DFT results

| compound | case | theory | remark | favored charge state at EF = EV of monoclinic HfO2 [e] | stable charge state at EF = E_CBM of monoclinic HfO2 [e] |
|---|---|---|---|---|---|
| V_O–N pair near the monoclinic HfO2(001)/amorphous SiO2 heterointerface | 1.5 Å from interface 1, on the monoclinic HfO2 side | HISS | one site in one model; shallow levels aren't counted; the defect moves or rebonds away from this site; includes a wider rearrangement of the stack; a more oxidized form may be more stable | 5 | -1 |